We ran DD-r2SCANH on ZrSn₂S₄Se₂ (No. 12) and found that its computed largest spacing between adjacent energy levels near the Fermi level is 1.387 eV and its computed energy gap between occupied and unoccupied states is 1.387 eV.